r²SCAN+rVV10 gives NaSiO(OH)3 [R-3] a low-frequency dielectric constant of 5.